First-principles data

a shorted capacitor of polar (Pca21) Hf0.5Zr0.5O2 (001) between O-ended RuO2(100) electrodes, 8 cation planes thick, ordered alloy, rutile RuO2 strained to fit the film, abrupt single-domain model, polarization counted from cubic fluorite, with 1/2 H added for each outermost cation at its top interface, polarized away from the top interface, at the interface that the polarization points away from
functional: r2SCAN+rVV10
remark: not checked against measurements; the film reconstructed here
areal density of O(film)–Ru(electrode) contacts: 7.6 per nm²
minimum distance between O in the film and Ru in the electrode: 1.97 Å
average O(film)–Ru(electrode) contact distance: 2.01 Å
areal density of Hf(film)–O(electrode) contacts: 6.3 per nm²
minimum distance between Hf in the film and O in the electrode: 2.11 Å
average Hf(film)–O(electrode) contact distance: 2.30 Å